{"compound": "MoReS4", "system": "two-dimensional crystal, in-plane εxx = εyy = +1.5%", "method": "PET-MAD-S 1.6 (machine-learned potential)", "energy relative to the unstrained structure [meV/atom]": 5.734, "mean normal membrane stress (tension positive) [N/m]": 2.091}
{"compound": "Ti3Mo5", "space_group": "P4/mmm", "system": "-2.4% biaxial strain in the (110) plane", "method": "EAM (force field)", "energy relative to the unstrained structure [meV/atom]": 21.93, "direction-averaged in-plane stress σip (positive for tension) [GPa]": -9.533}
{"compound": "Ru4Si3Ge", "space_group": "R3", "system": "-2.4% uniaxial strain along [1-100]", "method": "DFT-r2SCAN", "energy relative to the unstrained structure [meV/atom]": 7.231, "uniaxial stress (tension positive) [GPa]": -7.324}
{"compound": "PdNiSn2", "space_group": "P4mm", "system": "+4.5% (001) biaxial strain", "method": "PET-OMat-S (machine-learned potential)", "energy relative to the unstrained structure [meV/atom]": 31.10, "direction-averaged in-plane stress σip (positive for tension) [GPa]": 5.746}
{"compound": "ordered Ba2.5Sr0.5LaIn4", "space_group": "I4/mmm", "system": "+1% (100) biaxial strain", "method": "PET-OMat-S (machine-learned potential)", "energy relative to the unstrained structure [meV/atom]": 1.334, "direction-averaged in-plane stress σip (positive for tension) [GPa]": 0.578}
{"compound": "AgCdGaTe2Se", "space_group": "Cc", "system": "+3% equibiaxial strain in (100), other strain components zero", "method": "MACE-MPA-0 (machine-learned potential)", "energy relative to the unstrained structure [meV/atom]": 14.87, "direction-averaged in-plane stress σip (positive for tension) [GPa]": 2.378}
{"compound": "CrMn2Co", "space_group": "Fm-3m", "system": "+2.4% equibiaxial strain in (110), other strain components zero", "method": "PET-OMat-S (machine-learned potential)", "energy relative to the unstrained structure [meV/atom]": 17.05, "direction-averaged in-plane stress σip (positive for tension) [GPa]": 9.764}
{"compound": "In2Ga2BAs5", "space_group": "Cm", "system": "[100] axis strained uniaxially by +2%", "method": "DFT-r2SCAN", "energy relative to the unstrained structure [meV/atom]": 3.636, "uniaxial stress (tension positive) [GPa]": 2.577}
{"compound": "Heusler-type trimanganese silicide", "system": "[111] axis strained uniaxially by -1%", "method": "MACE-MPA-0 (machine-learned potential)", "energy relative to the unstrained structure [meV/atom]": 1.027, "uniaxial stress (tension positive) [GPa]": -3.059}
{"compound": "ordered AgCdIn0.5Ga0.5", "space_group": "Pm", "system": "+3.6% equibiaxial strain in (001), other strain components zero", "method": "PET-OMAD-S (machine-learned potential)", "energy relative to the unstrained structure [meV/atom]": 18.43, "direction-averaged in-plane stress σip (positive for tension) [GPa]": 3.811}
{"compound": "AuSi4Sb2", "space_group": "C2/m", "system": "-2% (001) biaxial strain", "method": "PET-OMAD-S (machine-learned potential)", "energy relative to the unstrained structure [meV/atom]": 7.511, "direction-averaged in-plane stress σip (positive for tension) [GPa]": -2.885}
{"compound": "Ga3In3P2Sb4", "space_group": "Cm", "system": "+3% equibiaxial strain in (001), other strain components zero", "method": "PET-OMat-S (machine-learned potential)", "energy relative to the unstrained structure [meV/atom]": 17.08, "direction-averaged in-plane stress σip (positive for tension) [GPa]": 2.878}
{"compound": "TaW5Mo4", "space_group": "P4/mmm", "system": "-1.5% (001) biaxial strain", "method": "PET-OMAD-S (machine-learned potential)", "energy relative to the unstrained structure [meV/atom]": 10.03, "direction-averaged in-plane stress σip (positive for tension) [GPa]": -6.969}
{"compound": "calcium ferrite-type CaAl2O4", "space_group": "Pnma", "system": "+3% biaxial strain in the (001) plane", "method": "rigid-ion Morse (force field)", "energy relative to the unstrained structure [meV/atom]": 17.67, "direction-averaged in-plane stress σip (positive for tension) [GPa]": 9.539}
{"compound": "Sr2CaMgCl8", "space_group": "Cmmm", "system": "+2% equibiaxial strain in (100), other strain components zero", "method": "TM", "energy relative to the unstrained structure [meV/atom]": 5.312, "direction-averaged in-plane stress σip (positive for tension) [GPa]": 1.575}
{"compound": "ordered Cd0.8Zn0.2S", "space_group": "R3m", "system": "+2.4% (0001) biaxial strain", "method": "Stillinger-Weber (force field)", "energy relative to the unstrained structure [meV/atom]": 12.00, "direction-averaged in-plane stress σip (positive for tension) [GPa]": 3.283}
{"compound": "V6RuCo", "space_group": "Pm-3", "system": "+1% [001] uniaxial strain, lateral dimensions fixed", "method": "PET-OMat-S (machine-learned potential)", "energy relative to the unstrained structure [meV/atom]": 1.486, "uniaxial stress (tension positive) [GPa]": 3.622}
{"compound": "MgVBr6", "space_group": "R-3", "system": "+3% equibiaxial strain in (0001), other strain components zero", "method": "MACE-MPA-0 (machine-learned potential)", "energy relative to the unstrained structure [meV/atom]": 5.600, "direction-averaged in-plane stress σip (positive for tension) [GPa]": 0.964}
{"compound": "YScN2", "space_group": "C2/m", "system": "[010] axis strained uniaxially by -3%", "method": "DFT-PBEsol", "energy relative to the unstrained structure [meV/atom]": 12.55, "uniaxial stress (tension positive) [GPa]": -10.54}
{"compound": "CoNi3Cu2", "space_group": "P3m1", "system": "[11-20] axis strained uniaxially by +2.4%", "method": "EAM (force field)", "energy relative to the unstrained structure [meV/atom]": 3.508, "uniaxial stress (tension positive) [GPa]": 3.913}
{"compound": "SrRh4P3", "space_group": "P4/mmm", "system": "+1.2% shear strain between [110] and [001]", "method": "MACE-MPA-0 (machine-learned potential)", "energy relative to the unstrained structure [meV/atom]": 0.136, "tangential stress [GPa]": 0.212}
{"compound": "alpha-carbon monoxide", "system": "-3.6% [001] uniaxial strain, lateral dimensions fixed", "method": "SevenNet-0+D3(BJ) (machine-learned potential)", "energy relative to the unstrained structure [meV/atom]": -1.551, "uniaxial stress (tension positive) [GPa]": -0.461}
{"compound": "L12 TiCo3", "system": "[111] axis strained uniaxially by -1.5%", "method": "EAM (force field)", "energy relative to the unstrained structure [meV/atom]": 2.026, "uniaxial stress (tension positive) [GPa]": -3.437}
{"compound": "In2PAs", "space_group": "Pm", "system": "+0.5% biaxial strain in the (100) plane", "method": "DFT-PBEsol", "energy relative to the unstrained structure [meV/atom]": 0.457, "direction-averaged in-plane stress σip (positive for tension) [GPa]": 0.518}